First-principles data

Task: estimate the r2SCAN result for IrPaPO [P4/nmm].
Answer: bandgap calculated with spin–orbit coupling (SOC) 0.00 eV

Task: estimate the r2SCAN result for Sn₃TiCa₄Si₄O₂₀ [P-1].
Answer: hole effective mass at 6 degrees from the direction perpendicular to the bc plane 2.2 m₀, hole mass along an axis tilted 7° from [011] 8.3 m₀ and hole mass along an axis tilted 5° from [01−1] 26 m₀